At the r2SCAN with a full core hole level, an O atom (of a hydroxyl; neighbours Zn at 1.94 Å (which has 4 O), In at 2.13 Å (6 O), In at 2.31 Å (5 O); H at 1.046 Å; 1.05 Å from the defect) at interstitial H (charge +1; as a hydroxyl; nearest metals Zn at 2.3 Å, Zn at 2.4 Å, In at 2.6 Å, In at 2.6 Å and In at 2.8 Å) in amorphous multicomponent oxide with In, Ga and Zn cations in a mole ratio of 3:1:2 (1 eV broadening, energies calibrated against the measured ZnO peak) (remark: such values missed their lab check; a learned potential made the glass) shows an onset of the O K-edge absorption (where the cross-section reaches 0.25 Mb) of 533.36 eV, a centroid of the O K-edge absorption (over 528 to 548 eV) of 539.70 eV, a peak energy of the O K-edge absorption (1st of 2 peaks) of 535.3 eV and a peak energy of the O K-edge absorption (2nd of 2 peaks) of 539.8 eV.

At the LAK with a full core hole on r2SCAN geometries level, an O atom (of a hydroxyl; neighbours Ga at 1.87 Å (which has 4 O), In at 2.22 Å (6 O); H at 0.980 Å; 0.98 Å from the defect) at interstitial H (charge +1; as a hydroxyl; nearest metals Ga at 2.4 Å, In at 2.7 Å, Ga at 2.8 Å, Zn at 2.9 Å and Ga at 2.9 Å) in InGaZnO₄ (amorphous, low density, 5.53 g/cm³) (1 eV broadening, energies calibrated against the measured ZnO peak) (remark: such values missed their lab check; a learned potential made the glass) shows an onset of the O K-edge absorption (where the cross-section reaches 0.25 Mb) of 534.12 eV, a centroid of the O K-edge absorption (over 528 to 548 eV) of 539.40 eV and a peak energy of the O K-edge absorption (the only peak) of 537.5 eV.

At the r2SCAN with half a core hole level, the mean spectrum of 8 random O atoms in amorphous multicomponent oxide with In, Ga and Zn cations in a mole ratio of 2:1:2 (defect-free quenched configuration #4, spectral broadening 1 eV, measured ZnO peak used as the energy calibration standard) (remark: such values missed their lab check; a learned potential made the glass) shows an onset of the O K-edge absorption (where the cross-section reaches 0.25 Mb) of 531.62 eV, a centroid of the O K-edge absorption (over 528 to 548 eV) of 538.61 eV, a peak energy of the O K-edge absorption (1st of 2 peaks) of 534.5 eV and a peak energy of the O K-edge absorption (2nd of 2 peaks) of 537.7 eV.

At the LAK with a full core hole on r2SCAN geometries level, an O atom (neighbours Ga at 1.89 Å (which has 4 O), In at 2.12 Å (6 O), In at 2.31 Å (5 O)) in amorphous multicomponent oxide with In, Ga and Zn cations in a mole ratio of 2:2:1 (defect-free quenched configuration #1, spectral broadening 1 eV, measured ZnO peak used as the energy calibration standard) (remark: such values missed their lab check; a learned potential made the glass) shows an onset of the O K-edge absorption (where the cross-section reaches 0.25 Mb) of 531.93 eV, a centroid of the O K-edge absorption (over 528 to 548 eV) of 537.94 eV, a peak energy of the O K-edge absorption (1st of 2 peaks) of 533.7 eV and a peak energy of the O K-edge absorption (2nd of 2 peaks) of 536.9 eV.

At the r2SCAN with a full core hole level, an O atom (neighbours Ga at 1.91 Å (which has 5 O), Ga at 1.94 Å (5 O), Ga at 1.96 Å (5 O)) in amorphous Ga2O3 (defect-free, quenched sample 4, 1 eV broadening, energy scale calibrated to ZnO's measured peak) (remark: such values missed their lab check; a learned potential made the glass) shows an onset of the O K-edge absorption (where the cross-section reaches 0.25 Mb) of 532.38 eV, a centroid of the O K-edge absorption (over 528 to 548 eV) of 539.00 eV, a peak energy of the O K-edge absorption (1st of 3 peaks) of 534.2 eV, a peak energy of the O K-edge absorption (2nd of 3 peaks) of 539.6 eV and a peak energy of the O K-edge absorption (3rd of 3 peaks) of 542.6 eV.

According to r2SCAN with half a core hole, a random O atom in amorphous multicomponent oxide with In, Ga and Zn cations in a mole ratio of 1:1:4 (pristine structure) (remark: such values missed their lab check; a learned potential made the glass) has an onset of the O K-edge absorption (where the cross-section reaches 0.25 Mb, with 1 eV broadening, calibrated to ZnO's measured peak, mean over 32 sites) of 532.01 eV, an onset of the O K-edge absorption (where the cross-section reaches 0.25 Mb, with 1 eV broadening, calibrated to ZnO's measured peak, lowest of 32 sites) of 531.02 eV, an onset of the O K-edge absorption (where the cross-section reaches 0.25 Mb, with 1 eV broadening, calibrated to ZnO's measured peak, highest of 32 sites) of 533.16 eV, a scatter (1σ) of the onset of the O K-edge absorption (over 32 sites) of 0.51 eV, an onset of the O K-edge absorption (where the cross-section reaches 0.25 Mb, with 1 eV broadening, calibrated to ZnO's measured peak, mean over the 6 sites where it's bonded to 1 Ga and 2 Zn) of 532.02 eV and an onset of the O K-edge absorption (where the cross-section reaches 0.25 Mb, with 1 eV broadening, calibrated to ZnO's measured peak, mean over the 4 sites where it's bonded to 1 Ga and 3 Zn) of 532.50 eV.

At the LAK with a full core hole on r2SCAN geometries level, an O atom (neighbours Ga at 1.87 Å (which has 4 O), Zn at 2.00 Å (5 O), In at 2.12 Å (5 O)) in amorphous In-Ga-Zn oxide (In:Ga:Zn = 1:3:2) (defect-free, quenched sample 1, 1 eV broadening, energy scale calibrated to ZnO's measured peak) (remark: such values missed their lab check; a learned potential made the glass) shows an onset of the O K-edge absorption (where the cross-section reaches 0.25 Mb) of 531.56 eV, a centroid of the O K-edge absorption (over 528 to 548 eV) of 538.71 eV, a peak energy of the O K-edge absorption (1st of 3 peaks) of 533.1 eV, a peak energy of the O K-edge absorption (2nd of 3 peaks) of 537.9 eV and a peak energy of the O K-edge absorption (3rd of 3 peaks) of 540.3 eV.

At the r2SCAN with a full core hole level, an O atom (of a hydroxyl; neighbours Ga at 1.92 Å (which has 4 O), Ga at 1.99 Å (5 O); H at 0.981 Å; 0.98 Å from the defect) at interstitial H (charge +1; as a hydroxyl; nearest metals Ga at 2.4 Å, Ga at 2.4 Å, Ga at 2.7 Å, Ga at 2.8 Å and Ga at 3.2 Å) in amorphous multicomponent oxide with In, Ga and Zn cations in a mole ratio of 1:2:1 (1 eV broadening, energies calibrated against the measured ZnO peak) (remark: such values missed their lab check; a learned potential made the glass; includes a lasting rearrangement of the glass) shows an onset of the O K-edge absorption (where the cross-section reaches 0.25 Mb) of 534.15 eV, a centroid of the O K-edge absorption (over 528 to 548 eV) of 539.72 eV, a peak energy of the O K-edge absorption (1st of 2 peaks) of 537.0 eV and a peak energy of the O K-edge absorption (2nd of 2 peaks) of 539.2 eV.

At the r2SCAN with half a core hole level, an O atom (neighbours Ga at 1.80 Å (which has 4 O), Zn at 1.90 Å (4 O), Zn at 2.13 Å (5 O)) in amorphous multicomponent oxide with In, Ga and Zn cations in a mole ratio of 1:3:6 (defect-free quenched configuration #2, spectral broadening 1 eV, measured ZnO peak used as the energy calibration standard) (remark: such values missed their lab check; a learned potential made the glass) shows an onset of the O K-edge absorption (where the cross-section reaches 0.25 Mb) of 531.71 eV, a centroid of the O K-edge absorption (over 528 to 548 eV) of 538.89 eV, a peak energy of the O K-edge absorption (1st of 3 peaks) of 535.3 eV, a peak energy of the O K-edge absorption (2nd of 3 peaks) of 538.1 eV and a peak energy of the O K-edge absorption (3rd of 3 peaks) of 545.1 eV.

According to r2SCAN with a full core hole, an O atom (neighbours Ga at 1.80 Å (which has 4 O), In at 2.14 Å (6 O), In at 2.22 Å (6 O)) in amorphous In-Ga oxide (In:Ga = 1:1) (defect-free, quenched sample 4, 1 eV broadening, energy scale calibrated to ZnO's measured peak) (remark: such values missed their lab check; a learned potential made the glass) has an onset of the O K-edge absorption (where the cross-section reaches 0.25 Mb) of 531.95 eV, a centroid of the O K-edge absorption (over 528 to 548 eV) of 538.64 eV, a peak energy of the O K-edge absorption (1st of 4 peaks) of 533.5 eV, a peak energy of the O K-edge absorption (2nd of 4 peaks) of 536.0 eV, a peak energy of the O K-edge absorption (3rd of 4 peaks) of 539.8 eV and a peak energy of the O K-edge absorption (4th of 4 peaks) of 546.5 eV.

At the r2SCAN with a full core hole level, an O atom (neighbours Ga at 1.88 Å (which has 4 O), Zn at 2.17 Å (4 O), In at 2.20 Å (6 O), In at 2.23 Å (5 O); 2.69 Å from the defect) at an O vacancy (charge +2; the missing O was bonded to 3 In and 1 Ga; nearest metals Ga at 2.1 Å, In at 2.5 Å, In at 2.5 Å, In at 2.7 Å and In at 3.3 Å) in amorphous multicomponent oxide with In, Ga and Zn cations in a mole ratio of 3:1:1 (1 eV broadening, energies calibrated against the measured ZnO peak) (remark: such values missed their lab check; a learned potential made the glass) shows an onset of the O K-edge absorption (where the cross-section reaches 0.25 Mb) of 531.64 eV, a centroid of the O K-edge absorption (over 528 to 548 eV) of 538.37 eV, a peak energy of the O K-edge absorption (1st of 3 peaks) of 534.5 eV, a peak energy of the O K-edge absorption (2nd of 3 peaks) of 538.9 eV and a peak energy of the O K-edge absorption (3rd of 3 peaks) of 544.0 eV.

At the r2SCAN with half a core hole level, an O atom (neighbours Ga at 1.94 Å (which has 4 O), Ga at 1.98 Å (3 O), In at 2.23 Å (6 O), In at 2.41 Å (5 O); 1.71 Å from the defect) at an O vacancy (charge 0; the missing O was bonded to 1 In and 2 Ga; nearest metals Ga at 1.4 Å, In at 1.9 Å, Ga at 2.0 Å, In at 3.5 Å and In at 3.6 Å) in amorphous multicomponent oxide with In, Ga and Zn cations in a mole ratio of 4:1:1 (1 eV broadening, energies calibrated against the measured ZnO peak) (remark: such values missed their lab check; a learned potential made the glass) shows an onset of the O K-edge absorption (where the cross-section reaches 0.25 Mb) of 531.84 eV, a centroid of the O K-edge absorption (over 528 to 548 eV) of 538.25 eV, a peak energy of the O K-edge absorption (1st of 2 peaks) of 533.7 eV and a peak energy of the O K-edge absorption (2nd of 2 peaks) of 537.0 eV.

According to r2SCAN with a full core hole, an O atom (neighbours Ga at 1.84 Å (which has 4 O), Zn at 1.99 Å (4 O), In at 2.22 Å (6 O), In at 2.61 Å (5 O)) in amorphous multicomponent oxide with In, Ga and Zn cations in a mole ratio of 4:2:3 (defect-free quenched configuration #2, spectral broadening 1 eV, measured ZnO peak used as the energy calibration standard) (remark: such values missed their lab check; a learned potential made the glass) has an onset of the O K-edge absorption (where the cross-section reaches 0.25 Mb) of 532.21 eV, a centroid of the O K-edge absorption (over 528 to 548 eV) of 538.12 eV, a peak energy of the O K-edge absorption (1st of 2 peaks) of 534.2 eV and a peak energy of the O K-edge absorption (2nd of 2 peaks) of 536.3 eV.

At the r2SCAN with half a core hole level, an O atom (neighbours Zn at 1.89 Å (which has 4 O), Zn at 1.90 Å (4 O), Zn at 1.93 Å (4 O)) in a-InZnO (In:Zn = 1:3) (defect-free quenched configuration #3, spectral broadening 1 eV, measured ZnO peak used as the energy calibration standard) (remark: such values missed their lab check; a learned potential made the glass) shows an onset of the O K-edge absorption (where the cross-section reaches 0.25 Mb) of 531.34 eV, a centroid of the O K-edge absorption (over 528 to 548 eV) of 538.61 eV, a peak energy of the O K-edge absorption (1st of 3 peaks) of 536.2 eV, a peak energy of the O K-edge absorption (2nd of 3 peaks) of 541.8 eV and a peak energy of the O K-edge absorption (3rd of 3 peaks) of 546.4 eV.

According to r2SCAN with half a core hole, an O atom (neighbours In at 2.10 Å (which has 6 O), In at 2.19 Å (6 O), In at 2.19 Å (6 O)) in amorphous In₂O₃ (defect-free quenched configuration #4, spectral broadening 1 eV, measured ZnO peak used as the energy calibration standard) (remark: such values missed their lab check; a learned potential made the glass) has an onset of the O K-edge absorption (where the cross-section reaches 0.25 Mb) of 530.85 eV, a centroid of the O K-edge absorption (over 528 to 548 eV) of 538.39 eV, a peak energy of the O K-edge absorption (1st of 5 peaks) of 533.0 eV, a peak energy of the O K-edge absorption (2nd of 5 peaks) of 535.0 eV, a peak energy of the O K-edge absorption (3rd of 5 peaks) of 538.9 eV and a peak energy of the O K-edge absorption (4th of 5 peaks) of 543.6 eV.

At the r2SCAN with a full core hole level, an O atom (neighbours In at 2.11 Å (which has 5 O), In at 2.13 Å (6 O), In at 2.22 Å (5 O)) in a-InZnO (In:Zn = 1:1) (defect-free quenched configuration #4, spectral broadening 1 eV, measured ZnO peak used as the energy calibration standard) (remark: such values missed their lab check; a learned potential made the glass) shows an onset of the O K-edge absorption (where the cross-section reaches 0.25 Mb) of 531.25 eV, a centroid of the O K-edge absorption (over 528 to 548 eV) of 538.03 eV, a peak energy of the O K-edge absorption (1st of 4 peaks) of 532.8 eV, a peak energy of the O K-edge absorption (2nd of 4 peaks) of 535.4 eV, a peak energy of the O K-edge absorption (3rd of 4 peaks) of 540.7 eV and a peak energy of the O K-edge absorption (4th of 4 peaks) of 543.9 eV.